Computed values

Task: estimate the r²SCAN result for the point defect Pt_Al in alpha-Al₂O₃ (R-3c, no. 167) (μ_tot(q = -2) = 1 μB, μ_tot(q = -3) = 0 μB) (remark: one charge is never the lowest (negative U); such values missed their lab check).
Answer: spectral width of the emission at T = 0 K (h⁺ capture, initial q = -3) 0.60 eV

Task: estimate the HSE result for the Si_C-V_C associate in 4H-SiC (C h site and C k site, spin polarization 1 μB at q=+1, 0 μB at q=0, metastable atomic arrangement at q=+1) (remark: such values missed their lab check).
Answer: emission linewidth at 0 K for electron capture by the +1 charge state 0.38 eV and spectral width of the emission at T = 0 K (h⁺ capture, initial q = 0) 0.37 eV